| compound | theory | remark | result |
|---|---|---|---|
| orthorhombic PtF4 (010)/monoclinic SrGa4O7 (100) | r2SCAN+rVV10 | - | work of separation 1.20 J/m²; shortest distance across 1.97 Å; interface dipole 4.36 eV |
| F-43m InAs(110) on P63/mmc BaAgP(10-10), fit 2 | r2SCAN+rVV10 | - | work of separation 0.843 J/m²; shortest distance across 2.60 Å; interface dipole 0.712 eV |
| P63/mmc GaS(0001) on P63mc ZnO(0001)A, fit 2 | r2SCAN+rVV10 | - | work of separation 1.08 J/m²; shortest distance across 1.99 Å; interface dipole 0.252 eV |
| cubic BaTe (100)/tetragonal KAlF4 (001) | r2SCAN+rVV10 | - | work of separation 0.250 J/m²; shortest distance across 3.37 Å; interface dipole 0.720 eV |
| cubic Ni (100)/tetragonal Pd4Se (100) | r2SCAN+rVV10 | - | work of separation 4.04 J/m²; shortest distance across 2.47 Å; contact potential 0.198 eV |
| orthorhombic BaPbO3 (110)/hexagonal AlN (10-10) | r2SCAN+rVV10 | - | work of separation 2.13 J/m²; shortest distance across 1.77 Å; interface dipole -1.20 eV |
| cubic YP (100)/orthorhombic In4Se3 (010) | r2SCAN+rVV10 | this method failed a lab check: work of separation | work of separation 0.470 J/m² |
| cubic BeS (111)A/monoclinic Y2SiO5 (10-1), lattice match 2 | r2SCAN+rVV10 | - | work of separation 1.38 J/m²; shortest distance across 1.60 Å; interface dipole 0.163 eV |
| cubic ZnAl2S4 (111)/cubic HfO2 (111), lattice match 2 | r2SCAN+rVV10 | - | work of separation 1.55 J/m²; shortest distance across 1.84 Å; interface dipole 0.0464 eV |
| cubic Au (111)/rhombohedral TiNb3O6 (10-11) | r2SCAN+rVV10 | this method failed a lab check: work of separation | work of separation 0.856 J/m² |
| orthorhombic LaBO3 (101)/hexagonal ZnO (10-10) | r2SCAN+rVV10 | - | work of separation 1.13 J/m²; shortest distance across 2.01 Å; interface dipole -0.726 eV |
| cubic Al (100)/orthorhombic TaVO5 (100) | r2SCAN+rVV10 | this method failed a lab check: work of separation | work of separation 0.766 J/m² |
| tetragonal LaCuOSe (100)/hexagonal WSe2 (0001) | r2SCAN+rVV10 | - | work of separation 0.427 J/m²; shortest distance across 3.30 Å; interface dipole -0.187 eV |
| R-3m KDyS2(10-14) on P4mm BaTiO3(210) | r2SCAN+rVV10 | - | work of separation 1.42 J/m²; shortest distance across 2.26 Å; interface dipole 0.00894 eV |
| cubic Au (110)/orthorhombic BaCu2S2 (101) | r2SCAN+rVV10 | this method failed a lab check: work of separation | work of separation 1.46 J/m² |
| I41/a BaAu2O4(110) on P63/mmc WSe2(0001) | r2SCAN+rVV10 | - | work of separation 0.168 J/m²; shortest distance across 2.67 Å; interface dipole 1.54 eV |